We ran r2SCAN on a Ga atom (neighbours O at 1.86, 1.97, 2.04 and 2.09 Å; H at 1.60 Å; nearest metal Zn at 2.91 Å; 1.6 Å from the defect) at an O vacancy holding two H (charge 0; as two H on metals; the missing O was bonded to 2 Ga and 2 Zn; nearest metals Zn at 1.7 Å, Ga at 2.0 Å, Ga at 2.2 Å, Zn at 2.4 Å and Zn at 3.5 Å) in amorphous Ga-Zn oxide (Ga:Zn = 2:1) (remark: such values missed their lab check; a learned potential made the glass) and found that its quadrupole interaction constant C_Q of the ⁷¹Ga nucleus is -18.0 MHz and its asymmetry ηQ of the quadrupole coupling tensor is 0.75. We ran LAK on r2SCAN geometries on an In atom (bonded to 4 O; to 5 O without the defect; 2.44 Å from the defect) at an O vacancy holding one H (charge +1; as H on metal; the missing O was bonded to 1 In and 2 Ga; nearest metals Ga at 1.9 Å, Ga at 1.9 Å, In at 2.4 Å, In at 3.4 Å and Ga at 3.5 Å) in non-crystalline In-Ga oxide of metal composition In:Ga = 1:1 (remark: such values missed their lab check, which had only other elements; a learned potential made the glass) and found that its C_Q (e²qQ/h) of ¹¹⁵In is -258 MHz. When the open [11-2] step on the (111) surface of nickel disilicide (cubic fluorite, unreconstructed, terrace termination: full Si-Ni-Si layer, step height: one layer, vicinal plane: (375), terrace width: 9.5 Å, edge: second lowest in PBEsol energy at midpoint μ, least coordinated edge atom: Si (CN 5), edge composition: stoichiometric) is calculated with PBEsol (remark: such dipoles came out smaller than the few measured ones), the dipole moment per step-edge period μ_step (positive for a work function decrease) is -0.439 D. When wurtzite-type GaN with strontium substituted on 8.33% and tin on 8.33% of the cation sites (cell and ions relaxed to zero stress, single Ga40Sr4Sn4N48 SQS cell) is calculated with LDA (remark: the same calculation in r2SCAN+rVV10 missed its lab check), the εxx^∞ (x ⊥ c) is 6.25 and the optical dielectric constant along the c-axis is 6.43.